Computed values

With LAK on r2SCAN geometries, we obtain for an In atom (bonded to 5 O; to 6 O without the defect; 2.65 Å from the defect) at an O vacancy holding one H (charge -1; as H on metal; the missing O was bonded to 2 In and 1 Ga; nearest metals Ga at 1.7 Å, In at 2.6 Å, Ga at 3.2 Å, Zn at 3.3 Å and In at 3.5 Å) in low-density amorphous InGaZnO4 (4.75 g/cm³) (remark: such values missed their lab check, which had only other elements; a learned potential made the glass; it may ionize in a larger cell; metals trap two of the electrons, and in HSE06 such forms are almost never as stable as charge +1) an indium-115 quadrupolar coupling C_Q of 339 MHz.

With HSE06 on r2SCAN geometries, we obtain for an In atom (bonded to 6 O; to 5 O without the defect; 3.27 Å from the defect) at interstitial H (charge -1; as H on metal; nearest metals Ga at 1.6 Å, Zn at 2.1 Å, In at 3.1 Å, Zn at 3.2 Å and In at 3.3 Å) in amorphous In-Ga-Zn oxide (In:Ga:Zn = 3:1:2) (remark: such values missed their lab check, which had only other elements; a learned potential made the glass; usually not the lowest form at this charge; includes a lasting rearrangement of the glass) an indium-115 quadrupolar coupling C_Q of -174 MHz.

Calculations on an In atom (bonded to 6 O; 3.34 Å from the defect) at interstitial H (charge -1; as H on metal; nearest metals Ga at 1.6 Å, Zn at 1.9 Å, Zn at 2.3 Å, In at 3.0 Å and Zn at 3.2 Å) in a-In–Ga–Zn–O with cation ratio In:Ga:Zn = 1:1:2 with r²SCAN (remark: such values missed their lab check, which had only other elements; a learned potential made the glass; usually not the lowest form at this charge; includes a lasting rearrangement of the glass) yield an indium-115 quadrupolar coupling C_Q of -250 MHz and a quadrupolar asymmetry of 0.51.

With r²SCAN, we obtain for an In atom (bonded to 5 O; 1.79 Å from the defect) at an O vacancy holding one H (charge -1; as H on metal; the missing O was bonded to 2 In and 1 Ga; nearest metals In at 1.7 Å, In at 1.8 Å, In at 2.1 Å, In at 3.0 Å and In at 3.6 Å) in a-In–Ga–Zn–O with cation ratio In:Ga:Zn = 4:1:1 (remark: such values missed their lab check, which had only other elements; a learned potential made the glass; it may ionize in a larger cell; metals trap two of the electrons, and in HSE06 such forms are almost never as stable as charge +1) an indium-115 quadrupolar coupling C_Q of 122 MHz and a quadrupolar asymmetry of 0.78.

Calculations on an In atom (bonded to 5 O; 3.89 Å from the defect) at an O vacancy holding two H (charge 0; as two H on metals; the missing O was bonded to 2 In, 1 Ga and 1 Zn; nearest metals In at 1.6 Å, Ga at 1.8 Å, Zn at 2.7 Å, In at 3.3 Å and Ga at 3.8 Å) in amorphous In-Ga-Zn oxide (In:Ga:Zn = 1:3:2) with HSE06 on r2SCAN geometries (remark: such values missed their lab check, which had only other elements; a learned potential made the glass; the structure isn't a minimum in HSE06; includes a lasting rearrangement of the glass) yield an indium-115 quadrupolar coupling C_Q of 284 MHz.

With HSE06 on r2SCAN geometries, we obtain for an In atom (bonded to 6 O at 2.11 to 2.48 Å) in amorphous In2O3 (defect-free, quenched sample 2) (remark: such values missed their lab check, which had only other elements; a learned potential made the glass) an indium-115 quadrupolar coupling C_Q of 281 MHz.

With r²SCAN, we obtain for an In atom (bonded to 5 O at 2.07 to 2.27 Å) in indium zinc oxide (amorphous, 1 In per 1 Zn) (undefected host, quenched structure no. 1) (remark: such values missed their lab check, which had only other elements; a learned potential made the glass) an indium-115 quadrupolar coupling C_Q of 379 MHz and a quadrupolar asymmetry of 0.43.

With LAK on r2SCAN geometries, we obtain for an In atom (bonded to 5 O at 2.08 to 2.22 Å) in amorphous In-Ga-Zn oxide (In:Ga:Zn = 5:1:6) (defect-free, quenched sample 1) (remark: such values missed their lab check, which had only other elements; a learned potential made the glass) an indium-115 quadrupolar coupling C_Q of 202 MHz.

With r²SCAN, we obtain for an In atom (bonded to 6 O; 3.17 Å from the defect) at interstitial H (charge -1; as a hydroxyl; nearest metals In at 2.6 Å, Zn at 2.6 Å, In at 2.7 Å, In at 2.8 Å and Zn at 2.9 Å) in amorphous In-Ga-Zn oxide (In:Ga:Zn = 10:1:1) (remark: such values missed their lab check, which had only other elements; a learned potential made the glass; it may ionize in a larger cell; metals trap two of the electrons, and in HSE06 such forms are almost never as stable as charge +1) an indium-115 quadrupolar coupling C_Q of -233 MHz and a quadrupolar asymmetry of 0.69.

Calculations on an In atom (bonded to 5 O at 2.12 to 2.17 Å) in a-In–Ga–Zn–O with cation ratio In:Ga:Zn = 2:1:2 (undefected host, quenched structure no. 1) with HSE06 on r2SCAN geometries (remark: such values missed their lab check, which had only other elements; a learned potential made the glass) yield an indium-115 quadrupolar coupling C_Q of 189 MHz.

Calculations on an In atom (bonded to 6 O; 4.00 Å from the defect) at interstitial H (charge +1; as a hydroxyl; nearest metals In at 2.7 Å, Ga at 2.7 Å, In at 2.7 Å, Ga at 2.8 Å and In at 2.9 Å) in indium gallium oxide (amorphous, 1 In per 1 Ga) with r²SCAN (remark: such values missed their lab check, which had only other elements; a learned potential made the glass; includes a lasting rearrangement of the glass; the sign means little, as η is near 1) yield an indium-115 quadrupolar coupling C_Q of 156 MHz and a quadrupolar asymmetry of 0.91.

Calculations on an In atom (bonded to 5 O; to 6 O without the defect; 3.58 Å from the defect) at an O vacancy (charge 0; the missing O was bonded to 4 In; nearest metals In at 1.9 Å, In at 2.1 Å, In at 2.3 Å, In at 3.0 Å and Ga at 3.2 Å) in amorphous In-Ga oxide (In:Ga = 3:1) with LAK on r2SCAN geometries (remark: such values missed their lab check, which had only other elements; a learned potential made the glass; it may ionize in a larger cell) yield an indium-115 quadrupolar coupling C_Q of 260 MHz.

With LAK on r2SCAN geometries, we obtain for an In atom (bonded to 5 O at 2.12 to 2.20 Å) in indium zinc oxide (amorphous, 2 In per 1 Zn) (undefected host, quenched structure no. 1) (remark: such values missed their lab check, which had only other elements; a learned potential made the glass) an indium-115 quadrupolar coupling C_Q of 229 MHz.

Calculations on an In atom (bonded to 5 O; 3.49 Å from the defect) at interstitial H (charge +1; as a hydroxyl; nearest metals In at 2.7 Å, In at 2.7 Å, In at 2.8 Å, In at 3.2 Å and Ga at 3.4 Å) in a-In–Ga–Zn–O with cation ratio In:Ga:Zn = 2:1:1 with LAK on r2SCAN geometries (remark: such values missed their lab check, which had only other elements; a learned potential made the glass) yield an indium-115 quadrupolar coupling C_Q of -67 MHz.

With LAK on r2SCAN geometries, we obtain for an In atom (bonded to 6 O; 3.91 Å from the defect) at interstitial H (charge -1; as H on metal; nearest metals In at 1.8 Å, Zn at 1.9 Å, Ga at 2.7 Å, In at 2.9 Å and In at 3.3 Å) in amorphous In-Ga-Zn oxide (In:Ga:Zn = 3:1:1) (remark: such values missed their lab check, which had only other elements; a learned potential made the glass; usually not the lowest form at this charge) an indium-115 quadrupolar coupling C_Q of 291 MHz.

Calculations on an In atom (neighbours O at 2.03, 2.12, 2.14, 2.16, 2.26 and 2.59 Å; nearest metal Ga at 3.24 Å; 2.59 Å from the defect) at interstitial H (charge +1; as a hydroxyl; nearest metals In at 2.5 Å, Ga at 2.5 Å, In at 2.6 Å, Ga at 3.0 Å and Ga at 3.0 Å) in a-In–Ga–Zn–O with cation ratio In:Ga:Zn = 1:2:1 with HSE06 on r2SCAN geometries (remark: such values missed their lab check, which had only other elements; a learned potential made the glass; includes a lasting rearrangement of the glass) yield an indium-115 quadrupolar coupling C_Q of -290 MHz and a quadrupolar asymmetry of 0.55.